thortveitite-type cadmium diarsenate (C2/m, No. 12) by DFT-HSE06 -> electron complexity factor (HSE06) 1, HSE06 conduction-band effective mass in the light-mass direction 0.31 m0, HSE06 electron effective mass along the heaviest direction 0.33 m0, assured electron complexity factor (HSE06) 1, assured HSE06 electron DOS effective mass 0.32 m0, HSE06 minimum same-k energy spacing from the lowest conduction band to the next near the conduction band minimum (up to 5 eV) 4.47 eV